trigonal W$_{2}$V$_{4}$C$_{5}$Si (P3m1) by PET-OMat-S (machine-learned potential) => ΔE$_{f}$ -0.2 eV atom⁻¹
monoclinic VPd (P2/m) by HSE => ΔE$_{f}$ -0.2 eV atom⁻¹
monoclinic Ta$_{2}$NbCN$_{2}$ (Cm) by PET-MAD-S 1.6 (machine-learned potential) => ΔE$_{f}$ -1.1 eV atom⁻¹
orthorhombic Mn$_{2}$FeSn$_{3}$ (Cmmm) by HSE => DOS near E$_{F}$ (about ±0.2 eV) 0.287 states/eV per atom, spin polarisation near the Fermi level 11.85 %, maximum local spin moment 4.087 μB
In2GaAl3Sb6 (P31m) by DFT-LDA (remark: doubtful: it includes the strain energy of another functional's geometry) => ΔE$_{f}$ -0.1 eV atom⁻¹
orthorhombic Ca$_{2}$Au$_{2}$CoNiP$_{4}$ (C222) by GGA-PBEsol => spin polarisation near the Fermi level -31.60 %
rhombohedral CdGaSbSe (R3m), biaxially strained by -3% in the (0001) plane, cell otherwise fixed by HSE => calculated energy gap 1.0 eV
rhombohedral WRu$_{3}$Si$_{4}$ (R3) by PET-MAD-S 1.6 (machine-learned potential) => lowest zone-center optical phonon frequency (negative if imaginary) 110.5 1/cm
cubic TaNiSi (F$\bar{4}$3m) by GGA-PBEsol => electrical resistivity at 300 K 61 μΩ-cm
rhombohedral Hg$_{5}$SSe$_{2}$Te$_{2}$ (R3m) by Stillinger-Weber (force field) => G$_{Hill}$ 16.47 GPa, Hill Young's modulus E$_{H}$ 44.42 GPa, C11 71.07 GPa, C12 37.73 GPa, C13 36.03 GPa, C33 78.27 GPa
monoclinic BaSr$_{3}$Mg$_{2}$Sb$_{3}$As (Cm) by HSE => polycrystalline longitudinal sound velocity 3.822 km/s, v$_{t}$ (polycrystal) 2.203 km/s, elastic Debye temperature θ$_{D}$ 224.6 K
orthorhombic GaAlPSb (P222$_{1}$) by PBEsol+D3(BJ)+SOC (remark: doubtful: the gap is so narrow that the bands may be inverted) => electron effective mass 0.12 m₀
BeAg2PbSe4 (I-4) by PET-OMat-S (machine-learned potential) => lowest zone-center optical phonon frequency (negative if imaginary) 34.06 1/cm
ScSbS2 (C2/c) by HSE (remark: doubtful: it includes the strain energy of another functional's geometry) => ΔE$_{f}$ -1.3 eV atom⁻¹
hexagonal Mg$_{2}$NiSi (P6$_{3}$/mmc) by PBEsol+DMFT => largest long-lived d-shell local moment in the paramagnetic state 0.034 μB, largest instantaneous d-electron local moment 0.913 μB, mass enhancement factor 1.075
orthorhombic InGaPAs (Pmm2) by GGA-PBEsol => average volume per atom 24 Å³/atom
cubic ZrNb$_{3}$C$_{4}$ (Pm$\bar{3}$m) by PET-OMAD-S (machine-learned potential) => average volume per atom 11 Å³/atom
orthorhombic TaPt$_{2}$ (Immm), +3.6% shear, axes [100] and [010] by HSE (remark: without LO-TO splitting) => highest Γ-point phonon frequency 175 1/cm
triclinic Zr$_{3}$CuAu$_{2}$Ga$_{3}$Sn$_{3}$ (P$\bar{1}$), (010) biaxial strain, ε = -2% by PET-MAD-S 1.6 (machine-learned potential) => lowest zone-center optical phonon frequency (negative if imaginary) 32.77 1/cm
tetragonal CsInSe$_{2}$ (I$\bar{4}$m2) by GGA-PBEsol => lowest zone-center optical phonon frequency (negative if imaginary) 54.66 1/cm
Ti2HfNbC4 (P4mm) by PET-MAD-S 1.6 (machine-learned potential) => ΔE$_{f}$ -1.0 eV atom⁻¹
Ra4AsP3H4 (R3m) by r²SCAN => electron effective mass 0.48 m₀
cubic TiRh$_{2}$Al (Fm$\bar{3}$m) by r²SCAN (remark: without LO-TO splitting) => highest Γ-point phonon frequency 308 1/cm
monoclinic BaZrSiO$_{5}$ (C2/c) by r²SCAN => electron effective mass 1.18 m₀